DFT results

We ran GGA-PBE on Sb substituting for S (next to 1 Cd and 3 Zn) in CdHgZnS3 (P3m1) (16.7% Sb) and found that its calculated energy gap between occupied and unoccupied states is 0.000 eV.

We ran GGA-PBE on As$_{Se}$ (site 2 of 2) in trigonal Cd$_{3}$S$_{2}$Se (No. 156) (As doping level: 25%) and found that its calculated energy gap between occupied and unoccupied states is 0.000 eV.

When N$_{O}$ (next to 1 Nb and 1 Ta) in monoclinic NbTaO$_{5}$ (No. 11) (substitution level 1/20) is calculated with r²SCAN, the calculated energy gap between occupied and unoccupied states is 1.603 eV.

When Ga substituting for Hg (next to 3 Se and 1 Te) in Hg5SSe2Te2 (Cm) (1 in 15) is calculated with AM05, the calculated energy gap between occupied and unoccupied states is 0.000 eV.

We ran GFN1-xTB (tight binding) on Ga$_{Sn}$ in tetragonal ordered Sn$_{0.125}$Ge$_{0.125}$Si$_{0.75}$ (No. 111) (substitution level 1/4) and found that its calculated energy gap between occupied and unoccupied states is 0.000 eV.

We ran HSE on neutral V$_{Al}$ in trigonal AlGa$_{2}$As$_{3}$ (No. 156) (54 atoms per supercell) (remark: doubtful: the step to a band edge, which was taken from another method's bands, may not hold here) and found that its calculated energy gap between occupied and unoccupied states is 0.102 eV.

When neutral V$_{Sn}$ (site 1 of 3) in trigonal ordered Sn$_{0.375}$Ge$_{0.625}$ (No. 156) (32 atoms per supercell) is calculated with HSE (remark: doubtful: the moment doesn't fit the electron count, so bands are partly filled on this k-mesh), the calculated energy gap between occupied and unoccupied states is 0.000 eV, the net spin magnetisation per cell is 0.981 μB and the maximum local spin moment is 0.141 μB.

We ran HSE on N$_{S}$ (site 3 of 4) in monoclinic MoWS$_{2}$Se$_{2}$ (No. 6) (N doping level: 12.5%) (remark: doubtful: the step to a band edge, which was taken from another method's bands, may not hold here) and found that its calculated energy gap between occupied and unoccupied states is 0.000 eV.